Simulation summary

| Compound | Space group | Functional | Lowest optical-branch frequency at the BZ center (negative for an imaginary mode) [1/cm] | Phonon-limited basal-plane resistivity at room temperature [μΩ·cm] | Phonon-limited resistivity along the c axis at room temperature [μΩ·cm] | Total EPC strength λ | Average distance an electron travels between collisions at room temperature [nm] |
|---|---|---|---|---|---|---|---|
| TiRhIr2Al8 | P4/mmm | DFT (PBEsol) | 46.04 | 75.26 | 68.18 | 0.542 | 5.062 |